{"formula": "solid Cu(C7H10)(tfac) (C7H10 has SMILES C=C(C)C#CCC)", "case": "molecular crystal, space group P-1, Z = 2 in the primitive cell", "xc": "rev-vdW-DF2", "remark": "this method missed its lab check on differences between like compounds", "ΔZPE of sublimation [kJ mol⁻¹]": -3.6}
{"formula": "the gas-phase dissociative ionization e⁻ + WO2I2 → WO2I + I⁺ + 2 e⁻", "xc": "CCSD(T)//ωB97X-D3(BJ)", "remark": "not checked against measurements; some of this molecule's thresholds have a large triples correction; includes a large, rough spin-orbit shift", "thermodynamic threshold energy at 0 K [eV]": 13.45}
{"formula": "reaction Al(CH3CH(CH2)CH3)(Cp)* → Al(Cp)* + CH3CH(CH2)CH3* on Al-terminated θ-CuAl2(001)", "xc": "harmonic transition-state theory on rev-vdW-DF2", "remark": "this method missed its lab check on barriers; a bond is so stretched that an adsorbate may be little more than its pieces; the path may not begin at the reactant's pose", "log10(k1/s⁻¹), forward step, T = 200 °C": 9.1, "log10(k1/s⁻¹), forward step, T = 300 °C": 9.9, "log10(k1/s⁻¹), forward step, T = 400 °C": 10.5}
{"formula": "Ga-atom interstitial in amorphous SiCN:H film material with hydrogen concentration of 21 at.%", "case": "charge state +3, EF at midgap, averaged over the lowest-energy site of each cell", "xc": "r2SCAN", "remark": "not checked against measurements; the glass is a bond-switching model; the guest binds to a flaw of the glass in some cells; the glass settled further in some cells", "E_sol (ref. bulk Ga) [eV]": 2.73, "solution energy relative to a free Ga atom [eV]": -0.11}
{"formula": "reaction Rh(C2H4)2Cp(g) + 10 O2(g) → Rh(s) + 9 CO2(g) + 9/2 H2(g) + 2 H2O(g)", "xc": "ωB97M(2) with measured sublimation enthalpies", "remark": "the same calculation in ωB97M-V missed its lab check", "ΔH_rxn(298 K) [eV]": -43.03}
{"formula": "gas-phase reaction between MoO2Br2 and NH3 yielding the addition product MoO(NH2)(OH)Br2", "xc": "transition-state theory with Eckart tunneling on PBE0-D3(BJ)//ωB97X-D3(BJ)", "remark": "not checked against measurements; may be far slower at low pressure", "log₁₀ of the second-order rate constant (cm³ molecule⁻¹ s⁻¹) in the infinite-pressure limit at 100 °C": -25.9, "log₁₀ of the second-order rate constant (cm³ molecule⁻¹ s⁻¹) in the infinite-pressure limit at 200 °C": -23.3, "log₁₀ of the second-order rate constant (cm³ molecule⁻¹ s⁻¹) in the infinite-pressure limit at 300 °C": -21.6, "log₁₀ of the second-order rate constant (cm³ molecule⁻¹ s⁻¹) in the infinite-pressure limit at 400 °C": -20.4}
{"formula": "gas-phase dissociative ionization e⁻ + Ga(NMe2)2 → Ga(NMe2) + NMe2⁺ + 2 e⁻", "xc": "PBE0-D3(BJ)//ωB97X-D3(BJ)", "remark": "not checked against measurements; a ground state's spin is unsure; the ion is taken intact, though it has a lower isomer", "thermodynamic threshold energy at 0 K [eV]": 9.69}
{"formula": "polar o-phase of HfO2 (Pca2₁)", "case": "(101)-oriented film, ε = +3% (biaxial), monodomain, x1 along the long cell axis, x3 along P referenced to fluorite", "xc": "r2SCAN+rVV10", "remark": "not checked against measurements; functionals disagree widely", "piezoelectric stress coefficient e33 [C m⁻²]": -2.07}
{"formula": "A-type lanthanum(III) oxide", "case": "O vacancy (V_O), charge -1, spin 1/2, on the O site with 6 La at a mean 2.73 Å, about C3v symmetry, nucleus: La with 6 O at 2.34 to 2.73 Å, 6.13 Å from the atom with the most spin, mean of 3 alike", "xc": "HSE06", "remark": "hardly checked against measurements for such a metal; this charge is never the stable one; the defect's images may have set the spin's place; the orbital term is left out, and may be large; the isotropic part lacks core polarization", "¹³⁹La isotropic hyperfine coupling constant [MHz]": -7.29, "anisotropic ¹³⁹La hyperfine coupling constant b (A∥ = a + 2b) [MHz]": -0.73}
{"formula": "a-InGaZnO4 at a low density of 5.53 g/cm³", "case": "Ga atom (bonded to 4 O; 3.83 Å from the defect) at an O vacancy (charge +2; the missing O was bonded to 1 Ga and 2 Zn; nearest metals Zn at 2.2 Å, Ga at 2.3 Å, Zn at 2.5 Å, Zn at 3.1 Å and Ga at 3.7 Å)", "xc": "r2SCAN", "remark": "not checked against measurements; a learned potential made the glass; without the cell's charged background, about 0.2 eV higher per unit of positive charge; with the core hole its sign may differ", "initial-state gallium 1s core-electron binding energy minus its mean value in the film without defects [eV]": 0.09, "initial-state contribution to the Ga 1s binding energy shift, referenced to the same atom with no defect present [eV]": 0.45}
{"formula": "amorphous In-Zn oxide (In:Zn = 5:1)", "case": "In atom (bonded to 5 O; 2.80 Å from the defect) at an O vacancy holding one H (charge +1; as H on metal; the missing O was bonded to 4 In; nearest metals In at 2.0 Å, In at 2.2 Å, In at 2.8 Å, In at 3.0 Å and In at 3.6 Å)", "xc": "r2SCAN", "remark": "not checked against measurements; a learned potential made the glass; without the cell's charged background, about 0.2 eV higher per unit of positive charge; with the core hole its sign may differ", "initial-state indium 1s core-electron binding energy minus its mean value in the film without defects [eV]": 0.26, "initial-state contribution to the In 1s binding energy shift, referenced to the same atom with no defect present [eV]": 0.17}
{"formula": "BuNH2 adsorbed on amorphous SiO2 with 2.1 OSiMe3 and 2.1 OH per nm²", "case": "molecular adsorption, coverage 0.69 nm⁻²", "xc": "r2SCAN+rVV10", "remark": "distant slab atoms move, so it may depend on the cell's size; one small patch, and a learned potential made the glass; the surface is metastable, as it has a lower form", "net Bader charge of the adsorbate [e]": 0.09, "shift in the local vacuum level above the surface upon adsorption [eV]": -0.16}
{"formula": "amorphous Ga-Zn-O with Ga:Zn = 2:1", "case": "O atom (neighbours Ga at 1.83 Å (which has 4 O), Ga at 1.84 Å (3 O), Zn at 2.07 Å (5 O); 3.01 Å from the defect) at an O vacancy (charge +1; the missing O was bonded to 3 Ga; nearest metals Ga at 1.8 Å, Ga at 1.8 Å, Ga at 2.6 Å, Ga at 3.5 Å and Ga at 3.5 Å)", "xc": "HSE06 on r2SCAN geometries", "remark": "not checked against measurements; a learned potential made the glass; this form is never the stable one in HSE06", "¹⁷O a_iso [MHz]": -52.0, "principal ¹⁷O HFCC (smallest in magnitude) [MHz]": -41.2, "oxygen-17 principal hyperfine parameter A of intermediate magnitude [MHz]": -41.4, "oxygen-17 principal hyperfine parameter A of largest magnitude [MHz]": -73.3}
{"formula": "one Cu atom on a free-standing pristine PtS2 monolayer with the octahedral 1T structure", "case": "landing site, 48 atoms in the sheet supercell", "xc": "HSE06+rVV10 on r2SCAN+rVV10 geometries", "remark": "the spin state depends on the k-mesh", "highest occupied level relative to vacuum on the atom side [eV]": -5.27, "LUMO energy relative to the vacuum level on the atom's side [eV]": -4.60}
{"formula": "single interstitial Cu atom in a-MgAl2O4", "case": "charge state 0, averaged over the lowest-energy site in each cell", "xc": "DD-PBE0 on r2SCAN geometries", "remark": "not checked against measurements; a learned potential made the glass", "solution energy relative to a free Cu atom [eV]": -0.15}
{"formula": "a-SiN:H with 20 at.% H (Si44N62H26 model)", "case": "reaction Si-N + CH3OH → Si-OCH3 + H-N of one molecule with one Si-N bond, attack on Si bonded to 4 N, cleaving one typical 1.76 Å bond to N that links 3 Si, at 120° and 122° to that bond", "xc": "transition-state theory on r2SCAN+rVV10", "remark": "not checked against measurements; the glass is a bond-switching model; other bonds change too; may be several orders of magnitude too high; the highest of 2 saddles; rough, as the saddle's unstable mode wasn't resolved; the attacked bond doesn't fully break; a higher saddle may lie on the way; no tunnelling or back reaction", "log10 of the first-order rate constant in s⁻¹ at 25 °C for a molecule adjacent to the bond": -31.9}
{"formula": "alpha-aluminium oxide", "sg": "R-3c", "case": "substitutional N impurity at the O site (N_O), defect charge +5, off-center N resembling an interstitial next to a vacancy, scattering by free carriers excluded, mean over crystal directions", "xc": "r2SCAN + T-matrix and Boltzmann transport", "remark": "this method missed its lab check on dopants that give free carriers; the defect's scattering is probably a little low", "defect concentration for a 10% reduction in lattice thermal conductivity at room temperature [cm^-3]": 1.5e+19, "defect concentration for a 50% reduction in lattice thermal conductivity at room temperature [cm^-3]": 2.3e+20}
{"formula": "4H-carborundum", "case": "substitutional Ru impurity at the Si site (Ru_Si), 4H structure, h site of the Si sublattice, charge-neutral defect", "xc": "PBEsol", "remark": "from a small supercell, whose images affect the defect strongly", "Ru self-force constant along the softest principal axis [eV/Å²]": 19.8, "on-site force constant of Ru along the intermediate principal axis [eV/Å²]": 19.8, "on-site spring constant k_max of ruthenium in the direction of greatest stiffness [eV/Å²]": 20.6}
{"formula": "amorphous In-Zn oxide (In:Zn = 1:3)", "case": "Zn atom (bonded to 5 O at 1.96 to 2.39 Å), defect-free, quenched sample 2", "xc": "r2SCAN", "remark": "such values missed their lab check; a learned potential made the glass", "⁶⁷Zn quadrupole coupling constant (C_Q) [MHz]": 21.0, "EFG asymmetry parameter η": 0.65}
{"formula": "amorphous In-Zn oxide (In:Zn = 1:1)", "case": "Zn atom (bonded to 4 O; 2.36 Å from the defect) at interstitial H (charge -1; as a hydroxyl; nearest metals Zn at 2.4 Å, Zn at 2.4 Å, Zn at 2.5 Å, In at 2.7 Å and In at 3.0 Å)", "xc": "LAK on r2SCAN geometries", "remark": "such values missed their lab check; a learned potential made the glass; it may ionize in a larger cell; metals trap two of the electrons, and in HSE06 such forms are almost never as stable as charge +1", "⁶⁷Zn quadrupole coupling constant (C_Q) [MHz]": 41.5}
{"formula": "CO on Ru(0001) bearing a (2×2) quarter layer of O at hcp sites", "case": "molecular adsorption, coverage 0.99 nm⁻²", "xc": "vdW-DF2", "remark": "not checked against measurements", "E_ads (negative for stable adsorption) [eV]": -1.51}
{"formula": "amorphous Ga-Zn-O with Ga:Zn = 1:5", "case": "Zn atom (neighbours O at 1.99, 2.06, 2.13 and 2.19 Å; H at 1.79 Å; nearest metal Zn at 2.86 Å; 1.79 Å from the defect) at interstitial H (charge 0; as H on metal; nearest metals Zn at 1.7 Å, Zn at 1.8 Å, Zn at 2.4 Å, Zn at 2.7 Å and Zn at 3.4 Å)", "xc": "r2SCAN", "remark": "a learned potential made the glass; the structure isn't a minimum in HSE06; this form is never the stable one in HSE06", "s-projected atomic spin population (PAW sphere) [electrons]": -0.001, "p contribution to the atom's net spin in its projector augmented-wave (PAW) sphere [electrons]": 0.004, "l = 2 spin population in the atom's PAW augmentation sphere [electrons]": 0.035}
{"formula": "H-transfer step from adsorbed CHCHCHCH to the Mo(110) surface, CHCHCHCH* → CHCHCHC* + H*", "xc": "optB88-vdW//rev-vdW-DF2", "remark": "the same calculation in rev-vdW-DF2 missed its lab check", "reaction barrier measured from the adsorbed reactant [eV]": 0.56}
{"formula": "an isolated pair of neutral Fe and Zr atoms", "case": "lowest electronic state found, head-on collision, by centre-of-mass energy", "xc": "scalar-relativistic PBE0", "remark": "not checked against measurements", "distance of closest approach r0 at E = 1000 eV [Å]": 0.590, "distance of closest approach r0 at E = 3000 eV [Å]": 0.4099}